First-principles data

alpha-quartz SiO2 in P3221, vacancy of O next to interstitial H, charge +1, C1 symmetry, local vibrational mode: the highest of 2 found about its light atoms, mainly a stretch of Si-H; r²SCAN (remark: further local modes may be missing); harmonic wavenumber: 2311 cm-1; harmonic wavenumber (D in place of the defect's H): 1663 cm-1; harmonic wavenumber (³⁰Si in place of ²⁸Si at a Si 1.47 Å from the defect's H): 2309 cm-1
β-Si3N4(0001) with 6.0 NH2/nm² and 6.0 NH/nm², band of the bend of NH bonded to two Si (the lower in wavenumber of 2 such; one mode per cell) at the reacting site after the step N-H* + SiH2I2 → N-SiH2I* + HI, supercell cross-section 1.5 nm²; r2SCAN+rVV10 (remark: such values missed their lab check in r2SCAN+rVV10; the product may have lower forms); harmonic wavenumber: 910 cm-1
gaseous Zr(SH)⁻, singlet, rearranged, anion of: (sulfanyl)zirconium; ωB97X-D3(BJ); harmonic wavenumber (mode 1 of 3 in ascending order): 375 cm-1; harmonic wavenumber (mode 2 of 3 in ascending order): 512 cm-1; harmonic wavenumber (mode 3 of 3 in ascending order): 1464 cm-1
clean (2 × 1) Si(001) surface, band of the antisymmetric deformation of SiH3 bonded to Ge (2 modes per cell) at the reacting site after the step SiH4(g) → SiH3* + H* (at neighbouring atoms of two dimers in one row (bare Si and bare Ge)), supercell cross-section 2.4 nm²; rev-vdW-DF2 (remark: the product may have lower forms); harmonic wavenumber (intensity-weighted mean): 905 cm-1
sapphire (aluminum(III) oxide), pair made of the H interstitial and an O self-interstitial (H_{i}–O_{i}), charge +1, C1 symmetry, local vibrational mode: the 3rd highest of 4, a bend or wag of H across its bond to O; RPBE at r2SCAN's lattice; harmonic wavenumber (80-site cell, one k-point): 1197 cm-1
pristine Ru(0001), band of the in-plane vibration of H bonded to three Ru (2 modes per cell) at the reacting site before the step Cl* + H* → HCl (earlier: HCl dissociates at a bond to H), supercell cross-section 1.0 nm²; GGA-PBEsol (remark: such values missed their lab check in r2SCAN+rVV10); harmonic wavenumber (intensity-weighted mean): 822 cm-1
H/Si0.5Ge0.5(100)-(2×1) with two H per dimer (one on each atom), band of the bend of GeH bonded to Ge and two Si (2 modes per cell) at the reacting site before the step Si-H* + Hf(NMe2)4 → Si-Hf(NMe2)3* + HNMe2, supercell cross-section 1.2 nm²; GGA-PBEsol (remark: one random arrangement of the alloy); harmonic wavenumber (intensity-weighted mean): 538 cm-1
molybdenite (moly disulfide) in P63/mmc, pair made of a Nb atom occupying a Mo lattice site and the H interstitial (Nb_{Mo}–H_{i}), 2H polytype, at the measured lattice, charge 0, Cs symmetry, local vibrational mode: the highest of 3, mainly a stretch of S-H; RPBE (remark: the structure may be metastable in r2SCAN); harmonic wavenumber: 2412 cm-1
gaseous ScH2⁻, singlet, anion of: scandium dihydride; ωB97X-D3(BJ); harmonic wavenumber (mode 1 of 3 in ascending order): 428 cm-1; harmonic wavenumber (mode 2 of 3 in ascending order): 1262 cm-1; harmonic wavenumber (mode 3 of 3 in ascending order): 1286 cm-1
cadmium(II) telluride (CdTe), H interstitial (H_{i}), charge -1, C2v symmetry, local vibrational mode: the 3rd highest of 3, a bend or wag of H across its bonds to Cd and Cd; RPBE at r2SCAN's lattice; harmonic wavenumber (64-site cell, one k-point): 523 cm-1
gallium mononitride (GaN), pair made of a Sn atom occupying a Ga lattice site and the H interstitial (Sn_{Ga}–H_{i}), charge 0, Cs symmetry, local vibrational mode: the 3rd highest of 3; r²SCAN; harmonic wavenumber: 1186 cm-1; harmonic wavenumber (72-site cell, one k-point): 1185 cm-1; harmonic wavenumber (D in place of the defect's H): 881 cm-1
monoclinic HfO2 in P21/c, In on Hf's site next to Si on Hf's site, charge -1, C1 symmetry, local vibrational mode: the highest of 2, mainly a stretch of O-Si; PBEsol at r2SCAN's lattice (remark: its lab check passed, but had no case like this); harmonic wavenumber: 932 cm-1
zinc-blende ZnS(110), with one H2S for each top Zn, a third of them split into SH and H, band of the Zn-S stretch of SH bonded to Zn (2 modes per cell), 1.2 nm² cell; r2SCAN+rVV10; harmonic wavenumber (intensity-weighted mean): 304 cm-1; harmonic wavenumber with D in place of H: 299 cm-1
Ge(001)(2×1)-H, band of the bend of GeH bonded to two Ge (the higher in wavenumber of 2 such; one mode per cell) at the reacting site after the step H* + H* → H2(g) (with both atoms from the first of two neighbouring top atoms that aren't dimerised (GeH-H and GeH-H); each site atom also has an outer H), supercell cross-section 2.6 nm²; rev-vdW-DF2 (remark: the product may have lower forms); harmonic wavenumber: 533 cm-1
4H-SiC in P63mc, B on Si's site next to a vacancy of C, 4H polytype, charge -1, C1 symmetry, local vibrational mode: the 2nd highest of 2, mostly of atoms other than the defect's B, in a phonon gap; RPBE at r2SCAN's lattice (remark: its lab check passed, but had no case like this); harmonic wavenumber: 695 cm-1
wurtzite AlN in P63mc, B on Al's site next to interstitial H, charge -1, Cs symmetry, local vibrational mode: the 3rd highest of 5, a bend or wag of H across its bond to B; r²SCAN; harmonic wavenumber: 1471 cm-1; harmonic wavenumber (D in place of the defect's H): 1070 cm-1; harmonic wavenumber (¹⁵N in place of ¹⁴N at an N 1.64 Å from the defect's B): 1470 cm-1
cubic yttrium sesquioxide in Ia-3, pair made of an Al atom occupying an Y lattice site and the H interstitial (Al_{Y}–H_{i}), charge +1, C1 symmetry, local vibrational mode: the highest of 6, mainly a stretch of O-H; RPBE at r2SCAN's lattice (remark: the structure may be metastable in r2SCAN; rough, as the stretch pulls hard on its neighbours); harmonic wavenumber: 3149 cm-1
gaseous GeBr2I, name: dibromoiodogermyl radical; ωB97X-D3(BJ); harmonic wavenumber (mode 1 of 6 in ascending order): 71 cm-1; harmonic wavenumber (mode 2 of 6 in ascending order): 80 cm-1; harmonic wavenumber (mode 3 of 6 in ascending order): 111 cm-1; harmonic wavenumber (mode 4 of 6 in ascending order): 240 cm-1; harmonic wavenumber (mode 5 of 6 in ascending order): 312 cm-1; harmonic wavenumber (mode 6 of 6 in ascending order): 328 cm-1
gallium monoarsenide (GaAs), pair made of a Be atom occupying a Ga lattice site and the H interstitial (Be_{Ga}–H_{i}), charge 0, C3v symmetry, local vibrational mode: the 2nd highest of 4, 2-fold degenerate; PBEsol at r2SCAN's lattice; harmonic wavenumber (64-site cell, one k-point): 564 cm-1
gaseous RhFCl⁻, triplet, anion of: chlorofluororhodium; ωB97X-D3(BJ); harmonic wavenumber (mode 1 of 4 in ascending order): 98 cm-1; harmonic wavenumber (mode 2 of 4 in ascending order): 99 cm-1; harmonic wavenumber (mode 3 of 4 in ascending order): 303 cm-1; harmonic wavenumber (mode 4 of 4 in ascending order): 477 cm-1